Calculated properties

With PBEsol on HSE06 geometries, we obtain for Al on Si's site next to interstitial O in 4H-SiC (P63mc) (4H polytype, charge 0, spin 1/2, on the quasi-cubic site of Si, about Cs symmetry, nucleus: C with 4 Si at 1.86 to 1.90 Å, 2.84 Å from the atom with the most spin, mean of 2 alike) a carbon-13 contact hyperfine coupling of 16.4 MHz, a b(¹³C) (where A∥ = a + 2b) of 4.34 MHz and a Voronoi spin population of the atom of 0.041 electrons.